First-principles data

compound & space group & functional & remark & result & expt. \\
\hline
Ce$_2$PdZnO$_6$ & R$\bar{3}$, No. 148 & TASK & - & largest local magnetic moment (spin contribution) 0.840 μB & - \\
RbVBr$_3$ & P6$_3$/mmc, No. 194 & LDA & not the ground state & largest local magnetic moment (spin contribution) 2.748 μB & ordered moment 1.53 μB (for V, neutron diffraction) \\
LaRuBiO$_6$ & P312, No. 149 & HSE06 & - & largest local magnetic moment (spin contribution) 1.590 μB & - \\
Mg$_2$OsRuO$_8$ & P2, No. 3 & HSE06 & - & largest local magnetic moment (spin contribution) 1.543 μB; enthalpy of mixing ΔH$_{mix}$ from the P2/c end members MgRuO$_4$ and MgOsO$_4$ -133.4 meV per atom & - \\
BaNi$_2$Sn$_2$O$_7$ & I4/mmm, No. 139 & r2SCAN & not the ground state & largest local magnetic moment (spin contribution) 1.695 μB & - \\
SrVF$_6$ & R$\bar{3}$m, No. 166 & PBEsol+U & - & largest local magnetic moment (spin contribution) 0.973 μB & - \\
NaFe$_2$BiO$_6$ & R3, No. 146 & HSE12s & - & largest local magnetic moment (spin contribution) 4.157 μB & - \\
V3FeO6 & R3 & HSE06 & - & largest local magnetic moment (spin contribution) 4.145 μB; enthalpy of mixing ΔH$_{mix}$ from the R$\bar{3}$c end members Fe$_2$O$_3$ and V$_2$O$_3$ -87.30 meV per atom & - \\